With SevenNet-l3i5 (machine-learned potential), we obtain for SrMn₂P₂ (P3̄m1, trigonal) a volume per atom of 18.4 Å3/atom.
Calculations on LaFe₂SbO₆ (R32, rhombohedral) (in the LaSc₂SbO₆ lattice) with DFT (r2SCAN) yield a highest spin moment of any atom of 4.139 μ_B.
Calculations on VSSe (P6̄m2, hexagonal) (spin polarisation off) with PBE+D3(BJ) yield an a of 3.203 Å, a unit cell dimension c of 11.88 Å, a ρ of 5.096 g/cc and an average nearest-neighbour interatomic distance of 2.406 Å.
Calculations on Zn2SnSiO6 (R3) with DFT-PBEsol (remark: doubtful: it includes the strain energy of another functional's geometry) yield a formation energy from the elements of -1.90 eV per atom.
With rev-vdW-DF2, we obtain for SnCdSeTe (Pmn21) a formation energy from the elements of -0.37 eV per atom.
Calculations on InGaSSe (P3m1, trigonal) with DFT (LDA) yield a calculated electronic band gap of 0.55 eV.
Calculations on CrMoN₂ (P3̄m1, trigonal) (biaxial ε∥ = -3%, (101̄0) plane) with DFT-PBE (remark: doubtful) yield a unit cell dimension c of 5.237 Å, a ρ of 8.299 g/cc, an average nearest-neighbour interatomic distance of 2.039 Å, a minimum first-shell coordination distance d_min of N of 2.006 Å, a largest N–ligand distance in the first coordination shell of 2.144 Å and a lattice strain Δd/d0 of the (101̄0) planes of 2.330 %.
As measured, Si0.5Ge0.5 (alloy, amorphous) has an optical gap of 1.45 eV (film, hydrogenated a-Si,Ge:H, about 50 at.% Ge, glow discharge, Tauc plot). Calculations on SiGe (Pmma, orthorhombic) (under uniaxial strain of +1.2% in the [001] direction) with DFT-PBE yield a calculated electronic band gap of 0.19 eV.